r2SCAN+rVV10 predicts that the band of the symmetric N-H stretch of weakly hydrogen-bonded NH2 bonded to Si (4 modes per cell) at the reacting site before the step N-MoF5* + N2H4 → N-MoF4(NHNH2)* + HF (earlier: MoF6 binds at N-H and loses F as HF; one surface proton had also moved) on β-Si3N4(0001) with 6.0 NH2/nm² and 6.0 NH/nm² (1.5 nm² surface cell) (remark: such values missed their lab check in r2SCAN+rVV10) has an intensity-weighted mean harmonic frequency of 3519 cm-1 and a harmonic wavenumber with deuterium substituted for hydrogen of 2545 cm-1.
HSE06 at r2SCAN's lattice gives P on O's site in InGaZnO4 (P2/m) (Ga and Zn ordered in rows, charge +1, C1 but nearly Cs symmetry, local vibrational mode: the only one, mainly a stretch of O-P) (remark: its lab check passed, but had no case like this; the structure may be metastable in r2SCAN; may lie within the host's longitudinal optical band) a wave number within the harmonic approximation of 758 cm-1.
r2SCAN+rVV10 gives a gain peak (mostly the Si-H stretch of SiH bonded to two Si) in the infrared difference spectrum (after less before, reacting groups only, field normal to the surface, 20 cm-1 line width) of the step H* + H* → H2(g) (with both atoms from the first of two neighbouring top atoms that aren't dimerised (SiH-H and SiH-H); each site atom also has an outer H) on H-covered Si(001)-2×1 (2.4 nm² cell) (remark: the product may have lower forms) a wave number (harmonic) of 2171 cm-1.
RPBE at r2SCAN's lattice gives a nearest-neighbor B_Si–B_Si pair in quartz (silicon(IV) oxide) (P3_221) (charge -1, C1 symmetry, local vibrational mode: the 2nd highest of 3, shared by the defect's B and B, in a phonon gap) (remark: its lab check passed, but had no case like this; may lie within the host's longitudinal optical band) a wave number within the harmonic approximation of 871 cm-1.
RPBE at r2SCAN's lattice gives Ti on Si's site next to interstitial H in 4H-SiC (P63mc) (4H polytype, charge -1, Cs symmetry, local vibrational mode: the 3rd highest of 3) a wave number within the harmonic approximation of 1233 cm-1.
HSE06 at r2SCAN's lattice predicts that a nearest-neighbor F_O–N_O pair in corundum (aluminum(III) oxide) (charge 0, C1 symmetry, local vibrational mode: the only one) (remark: its lab check passed, but had no case like this) has a wave number within the harmonic approximation of 932 cm-1.
PBEsol at r2SCAN's lattice gives S on As's site next to Si on As's site in zinc-blende GaAs (F-43m) (charge 0, Cs symmetry, local vibrational mode: the highest of 3) a harmonic mode frequency ω (64-site supercell, Brillouin zone sampled at one point) of 380 cm-1.
PBEsol gives the band of the C-C stretch of CH3 bonded to C (mixed with the rock of CH3 bonded to C; skeletal bend at S bonded to C and three Ru; one mode per cell) at the reacting site after the step EtSH → SEt* + H* (EtSH dissociates at a bond to H) on clean Ru(0001) surface (1.0 nm² surface cell) (remark: such values missed their lab check in r2SCAN+rVV10; the product may have lower forms) a wave number (harmonic) of 1040 cm-1.
PBEsol at r2SCAN's lattice predicts that N_i in ordered Hf0.5Zr0.5O2 (Pc) (polar orthorhombic phase, Hf and Zr in alternate (001) planes, charge 0, at a 3-fold site of O, C1 symmetry, local vibrational mode: the only one, mainly a stretch of O-N) (remark: its lab check passed, but had no case like this) has a wave number within the harmonic approximation of 1141 cm-1.
HSE06 at r2SCAN's lattice predicts that a nearest-neighbor Mg_Hf–H_i pair in monoclinic hafnium(IV) oxide (charge -1, C1 symmetry, local vibrational mode: the 3rd highest of 3, a bend or wag of H across its bond to O) (remark: its lab check passed, but had no case like this; may lie within the host's longitudinal optical band) has a wave number within the harmonic approximation of 840 cm-1.
ωB97X-D3(BJ) predicts that gaseous WOI⁺ (triplet, cation of: iodooxotungsten) has a harmonic vibrational wavenumber (mode 1 of 3, in increasing order) of 183 cm-1, a harmonic vibrational wavenumber (mode 2 of 3, in increasing order) of 267 cm-1 and a harmonic vibrational wavenumber (mode 3 of 3, in increasing order) of 1140 cm-1.
r2SCAN+rVV10 predicts that the band of the symmetric N-H stretch of weakly hydrogen-bonded NH2 bonded to Al (one mode per cell) at the reacting site after the step N-H* + Hf(NMe2)4 → N-Hf(NMe2)3* + HNMe2 on (10-10) surface of AlN with one NH2 group bonded to each outermost aluminum and one hydrogen atom to each outermost nitrogen (0.9 nm² surface cell) (remark: noisy force constants; the product may have lower forms) has a wave number (harmonic) of 3479 cm-1 and a harmonic wavenumber with deuterium substituted for hydrogen of 2518 cm-1.